DFT results

At the r2SCAN+rVV10 level, Br substituting for S in wurtzite CdS shows a net atomic charge of Br from Bader analysis, defect charge state +1 of -0.57 e.